Crystal, System, Functional, Remark, Net spin on all the Al atoms [electrons], Net spin on all the F atoms [electrons], Net spin on all the Ga atoms [electrons], Net spin on all the O atoms [electrons]
sapphire (alumina), "complex of a Ga-for-Al substitution and a F-for-O substitution (Ga_Al–F_O), q = 0, S = 1/2, approximately C1 symmetry", PBEsol on HSE06 geometries, this charge is never the stable one, 0.04, 0.11, 0.43, 0.42